Computed values

Calculations on Y3Si5ON9 in Pbcm, orthorhombic with r2SCAN yield a shortest Si–N distance of 1.66 Å, a shortest Si–O distance of 1.66 Å, a shortest Y–N distance of 2.33 Å and a shortest Y–O distance of 2.34 Å.